Computed values

AgS4ScSn (Imma, no. 74) / r2SCAN (remark: without LO-TO splitting) / maximum zone-center phonon frequency (no LO-TO splitting) 357 cm-1